DFT results

We ran r2SCAN ΔSCF on r2SCAN+rVV10 geometries on a surface Al atom (bonded to 3 N; 0.9 Å below the adsorbate-free surface's top heavy atom) beside reacted NF3 (split into N (on N) and 3 × F (on Al)) on bare AlN(10-10) (coverage 1.08 per nm²) (remark: its lab check passed, but had no case like this; its calibration, in a metal, may not carry over; other products may be lower) and found that its core-level Al 2p3/2 binding energy (from the vacuum level of the adsorbate-free surface, calibrated to one measured line) is 78.23 eV. When the gas-phase dissociative electron attachment e⁻ + (SiMe2OMe)2O → CH3Si(O)(CH3)OCH3 + SiMe2(OMe)⁻ (parent molecule: 1,3-dimethoxytetramethyldisiloxane) is calculated with ωB97M-V//ωB97X-D3(BJ) (remark: not checked against measurements), the thermochemical threshold energy at 0 K is 5.08 eV. When the reaction RuCl4* + Si* → RuCl3* + SiCl* on Ru/Si-terminated CsCl-type RuSi(110) is calculated with harmonic transition-state theory on rev-vdW-DF2 (remark: this method missed its lab check on barriers; the barrier may be too low, as DFT didn't follow the whole path), the log10 of the forward rate constant in s⁻¹ (200 °C, per site at unit coverages) is 7.5, the log10 of the forward rate constant in s⁻¹ (300 °C, per site at unit coverages) is 8.3, the log10 of the forward rate constant in s⁻¹ (400 °C, per site at unit coverages) is 9.0 and the log10 of the backward rate constant in s⁻¹ (300 °C, per site at unit coverages) is 2.2. We ran HSE06 on r2SCAN geometries on an O atom (bonded to 2 In and 1 Ga; to 3 In and 1 Ga without the defect; 2.44 Å from the defect) at an O vacancy (charge +2; the missing O was bonded to 4 In; nearest metals In at 2.1 Å, In at 2.2 Å, In at 2.5 Å, In at 2.7 Å and Ga at 3.7 Å) in In-Ga-O in the amorphous phase (In:Ga at. ratio 1:1) (remark: such values missed their lab check; a learned potential made the glass; the sign means little, as η is near 1) and found that its quadrupole coupling C_Q of ¹⁷O is 4.73 MHz. When a surface O atom (bonded to H and 3 Zn; level with the surface's top heavy atom; one of 6 alike) of hydroxylated w-ZnO(0001) with a bridging OH coverage of 5.6 nm⁻² is calculated with PBEsol ΔSCF on r2SCAN+rVV10 geometries (remark: the slab has an unscreened polarization field; the slab's own field lowers the top's lines by roughly 0.2 eV against the substrate's), the core-level O 1s binding-energy shift (relative to the substrate's own line) is 1.16 eV. We ran PBEsol on PtScSi in Pnma, orthorhombic (after r2SCAN structural relaxation, unit cell with b < a < c) and found that its ballistic conductance per area (across the (111) plane) is 0.507 ×10¹⁵ S/m². When the gas-phase dissociation BFCl → BF + Cl is calculated with B2GP-PLYP-D3(BJ)//ωB97X-D3(BJ) (remark: not checked against measurements), the bond dissociation energy at 0 K is 2.89 eV. We ran PBEsol on r2SCAN geometries on As on C's site at the coherent twin boundary on (111) in C in Fd-3m (charge +1) (remark: not checked against measurements) and found that its segregation energy (on the site nearest the fault plane, negative if bound) is -0.279 eV. When free-standing hexagonal BN monolayer with one B atom replaced by Ti is calculated with HSE06, the most stable charge with Fermi level in mid gap is 0.00 e, the highest stable charge is 1 e and the lowest stable charge is -1 e. When a regular O atom near the interface of amorphous SiO2 on amorphous InGaZnO4 (model 2) (2.1 Å into the amorphous InGaZnO4 from interface 2, total charge +1, reaction: O-H → H on another O, sought towards the channel's middle) is calculated with HISS (remark: one path at one site in one model; an end point may not be fully relaxed; not checked against measurements), the reverse barrier is 1.97 eV. We ran r2SCAN (VASP) on lead replacing germanium at the intrinsic stacking fault on the (111) plane in Ge in Fd-3m, cubic (q = 0) and found that its Bader charge of Pb (on the site nearest the fault plane) is 0.1 e, its shortest Pb-Ge distance (on the site nearest the fault plane) is 2.648 Å, its displacement of Pb off its site (on the site nearest the fault plane) is 0.02 Å, its Bader charge of Pb (far from the fault) is 0.1 e, its shortest Pb-Ge distance (far from the fault) is 2.640 Å and its displacement of Pb off its site (far from the fault) is 0.00 Å. We ran HSE06-D3//r2SCAN+rVV10 on EtOH adsorbed on bare monoclinic HfO2(001) (coverage 0.95 per nm², reacted: split into C2H5O (on Hf) and H (on O), 1 O-H bond opened) (remark: the surface is metastable, as it has a lower form; other products may be lower) and found that its reactive adsorption energy from the gas (negative if exothermic) is -2.80 eV.